DFT results

Q: What does DFT (r2SCAN) give for S_Ru at the Σ5 (210)[001] STGB of CsCl-type RuAl (solute replacing Ru at 2.1 Å from the GB plane, coverage of 1 atom per 1.19 nm²) (remark: not checked against measurements)?
A: The segregation energy relative to a substitutional site in bulk RuAl (negative = favorable segregation) is -0.63 eV.

Q: What does DFT (r2SCAN) give for Cl substituting for Al at the coincidence interface of RuAl(110) with Ti-terminated TiN(111) (substituting on the most compressed Al site, one solute atom per 1.64 nm², matched at 13:21 surface cells, rotated by 11.3°, TiN strained by 1.7% and -1.2%) (remark: not checked against measurements; an idealized interface, with no sites tried inside the TiN)?
A: The segregation energy relative to a substitutional site in bulk RuAl (negative = favorable segregation) is -0.26 eV.